compound  system  method  remark  result
hexamethyldisilazane (HMDS) adsorbed on the bare Ti(0001) surface  coverage 0.84 per nm², intact  vdW-DF2  at best metastable, as a reacted form is lower in r2SCAN+rVV10  shortest bond from adsorbate N to surface Ti 2.52 Å
SiH(NMe2)3 adsorbed on bare TiN(111), ending in Ti  coverage 1.08 per nm², intact  rev-vdW-DF2  at best metastable, as a reacted form is lower in r2SCAN+rVV10  shortest bond from adsorbate N to surface Ti 2.24 Å
aniline adsorbed on bare tetragonal SrTiO3(001), TiO2-ended  coverage 0.83 per nm², intact  r2SCAN+rVV10  the real surface's reconstruction is left out  shortest bond from adsorbate N to surface Ti 2.29 Å; maximum adsorption-induced C–N bond length change 0.032 Å; largest change in d(C–C) from the free to the adsorbed molecule -0.012 Å